Computed values

Crystal & Space group & Case & Functional & Result \\
\hline
BiAuF6 & Fm-3m & - & r²SCAN & density of states within about 0.2 eV of the Fermi level 0.454 states/eV per atom \\
Ba2TiSnO6 & P4/mmm & P4/mmm order with 33% unlike pairs & BLYP+U & theoretical band gap 2.17 eV \\
alpha-titanium aluminum carbide 312 & - & -1% biaxial strain in the (11-20) plane & GGA-PBEsol & volume 12.2 Å³ per atom \\
Ru2CuAl3 & P4/mmm & - & SCAN & density of states within about 0.2 eV of the Fermi level 0.279 states/eV per atom \\